Computed values

With r2SCAN+U, we obtain for Mn3O4F2 (P1, No. 1) an electron density of states mass of 1.7 m_e, an effective density of conduction states at 300 K of 5.4e+19 per cm³, a distance to the next conduction band of its spin of 0.35 eV, a distance to the conduction bottom of the other spin of 1.32 eV, a hole mass of 4.1 m_e and a hole density of states mass of 4.9 m_e. Calculations on tunisite (NaCa2Al4(CO3)4(OH)8Cl) with r2SCAN+rVV10 yield an electron density of states mass of 0.64 m_e, an effective density of conduction states at 300 K of 1.3e+19 per cm³, a distance to the next conduction band of 0.26 eV, a hole mass of 6.7 m_e, a hole density of states mass of 8.8 m_e and an effective density of valence states at 300 K of 6.5e+20 per cm³. Calculations on Cs3Pr2ScSe6 (C2/m) with r2SCAN+rVV10 yield an electron density of states mass of 1.3 m_e, an effective density of conduction states at 300 K of 3.7e+19 per cm³, a distance to the next conduction band of 0.37 eV, a hole mass of 0.81 m_e, a hole density of states mass of 1.4 m_e and an effective density of valence states at 300 K of 4.1e+19 per cm³. With r2SCAN+rVV10, we obtain for KIn2PuCl6 (R3) an electron density of states mass of 31 m_e, an effective density of conduction states at 300 K of 4.3e+21 per cm³, a distance to the next conduction band of its spin of 0.01 eV, a hole density of states mass of 23 m_e, an effective density of valence states at 300 K of 2.8e+21 per cm³ and a distance to the next valence band of its spin of 0.22 eV. Calculations on CsCdAuS2 (Cmme) with r2SCAN+rVV10 yield an electron density of states mass of 0.73 m_e, an effective density of conduction states at 300 K of 1.6e+19 per cm³, a distance to the next conduction band of 0.06 eV, a hole mass of 0.87 m_e, a hole density of states mass of 1.1 m_e and an effective density of valence states at 300 K of 2.9e+19 per cm³. With r2SCAN+rVV10, we obtain for Cu2Sr3O4Br2 (I4/mmm, No. 139) an electron density of states mass of 2.8 m_e, an effective density of conduction states at 300 K of 1.2e+20 per cm³, a distance to the next conduction band of its spin of 0.00 eV, a hole mass of 0.52 m_e, a hole density of states mass of 2.8 m_e and an effective density of valence states at 300 K of 1.2e+20 per cm³. Calculations on RhAgTl2F6 (Fm-3m, No. 225) with r2SCAN yield an electron density of states mass of 1.3 m_e, an effective density of conduction states at 300 K of 3.7e+19 per cm³, a distance to the next conduction band of 1.37 eV, a hole mass of 9.2 m_e, a hole density of states mass of 13 m_e and an effective density of valence states at 300 K of 1.2e+21 per cm³. With r2SCAN, we obtain for ZnBaOS (Cmcm, No. 63) an electron density of states mass of 0.51 m_e, an effective density of conduction states at 300 K of 9.2e+18 per cm³, a distance to the next conduction band of 1.26 eV, a hole mass of 0.87 m_e, a hole density of states mass of 1.1 m_e and an effective density of valence states at 300 K of 2.8e+19 per cm³. Calculations on VKTeO5 (P21/c, No. 14) with r2SCAN yield an electron density of states mass of 7.1 m_e, an effective density of conduction states at 300 K of 4.8e+20 per cm³, a distance to the next conduction band of 0.00 eV, a hole mass of 3.6 m_e, a hole density of states mass of 6.8 m_e and an effective density of valence states at 300 K of 4.5e+20 per cm³. Calculations on Cs2TeBr4Cl2 (I4/mmm, No. 139) with r2SCAN+rVV10 yield an electron density of states mass of 1.3 m_e, an effective density of conduction states at 300 K of 3.6e+19 per cm³, a distance to the next conduction band of 0.97 eV, a hole mass of 1.5 m_e, a hole density of states mass of 3.5 m_e and an effective density of valence states at 300 K of 1.7e+20 per cm³. Calculations on VSbO5 (C2/c, No. 15) with r2SCAN yield an electron density of states mass of 1.4 m_e, an effective density of conduction states at 300 K of 4e+19 per cm³, a distance to the next conduction band of 1.03 eV, a hole mass of 4.7 m_e, a hole density of states mass of 4.8 m_e and an effective density of valence states at 300 K of 2.6e+20 per cm³. With r2SCAN+rVV10, we obtain for WKCsS4 (P21/m, No. 11) an electron density of states mass of 4.2 m_e, an effective density of conduction states at 300 K of 2.1e+20 per cm³, a distance to the next conduction band of 0.01 eV, a hole mass of 1.4 m_e, a hole density of states mass of 3.2 m_e and an effective density of valence states at 300 K of 1.4e+20 per cm³.